Simulation summary

formula; space group; case; functional; remark; static dielectric constant
Mg2Zr3O8; C2/m; -; PBEsol; -; 19
Cs2Li4Br5Cl; I-42m; +2.4% shear deformation between [100] and [001]; r²SCAN; -; 6
Na2MgSiSe4; I-42m; with the lattice vectors of Na2CdSiSe4; PBEsol; -; 14
Sr3WO6; C2/m; -; r²SCAN; -; 28
Sr2GeSiN4; I-4; -; PBEsol; -; 15
BaSnF4; Amm2; -; r²SCAN; -; 9
SrO2; Cmcm; +1.5% uniaxial strain along [001]; r²SCAN; -; 7
Cs2NaGaF6; Fm-3m; -; PBEsol; -; 7
CoPS; P213; -; r²SCAN; -; 21
AgVF6; C2/m; +2% uniaxial strain parallel to [010]; PBEsol; doubtful; 8
CsScCdF6; P312; -; PBEsol; -; 6
SnB2ZrS3O3; P1; -; r²SCAN; -; 12
KRbCdZn2Se4; Cm; on the lattice of KRbMgZn2Se4; PBEsol; -; 15
Lu2C3N6; R32; -; PBEsol; -; 9
Cs2AgBiCl6 double perovskite; Fm-3m; -2.4% biaxial strain in the (001) plane; r2SCAN+D3(BJ)-ATM; -; 11
Na2HgSe2; I4/mmm; -0.8% biaxial strain in the (001) plane; PBEsol; -; 8